Computed values

Q: What does HSE06@PBE give for the (11-20) surface plane of CaFI (space group P63/mmc) (11.0 Å thick)?
A: The ionisation energy is 6.55 eV.